First-principles data

When an O atom (bonded to 1 In and 2 Ga; 2.59 Å from the defect) at interstitial H (charge -1; as H on metal; nearest metals In at 1.8 Å, In at 2.3 Å, Ga at 2.5 Å, In at 3.2 Å and Ga at 3.5 Å) in a-InGaO (In:Ga = 2:1) is calculated with LAK on r2SCAN geometries (remark: such values missed their lab check; a learned potential made the glass; usually not the lowest form at this charge), the C_Q(¹⁷O) is 5.10 MHz.
We ran DD-PBE0 on HSE06 geometries on W replacing Hf (W$_\text{Hf}$) in polar orthorhombic HfO$_2$ (Pca2$_1$) (charge -3, spin 1/2, about C1 symmetry, nucleus: W with 5 O at 2.03 to 2.32 Å and 1 Hf at 2.92 Å, part of the defect and with the most spin) (remark: transition-metal guests' couplings missed their lab check; the electron may be partly the host's own; the orbital term is left out, and may be large; the isotropic part lacks core polarization) and found that its anisotropic ¹⁸³W hyperfine coupling constant b (A∥ = a + 2b) is -24.4 MHz.
We ran DFT-r2SCAN on an O atom (bonded to 1 In and 3 Zn; 3.16 Å from the defect) at an O vacancy with one H 3.9 Å away (charge -1; as H on metal; the missing O was bonded to 1 In and 3 Zn; the metals nearest to the vacant site are Zn at 1.5 Å, Zn at 1.7 Å, Zn at 1.8 Å, Zn at 2.6 Å and Zn at 2.9 Å) in amorphous In-Zn oxide (In:Zn = 1:3) (remark: not checked against measurements; a learned potential made the glass; metals trap two of the electrons, and in HSE06 such forms are almost never as stable as charge +1; without the cell's charged background, about 0.2 eV higher per unit of positive charge; with the core hole its sign may differ) and found that its initial-state O 1s core-level binding energy shift relative to the O average in the defect-free film is -0.18 eV and its defect-induced initial-state shift in the O 1s binding energy of the same atom is 0.24 eV.
We ran DFT-r2SCAN on an O atom (bonded to 2 Ga and 1 Zn at 1.92 to 1.96 Å) in a-GaZnO (Ga:Zn = 5:1) (pristine structure from quench run 4) (remark: such values missed their lab check; a learned potential made the glass; the sign means little, as η is near 1) and found that its C_Q(¹⁷O) is -3.49 MHz and its electric field gradient asymmetry parameter is 0.99.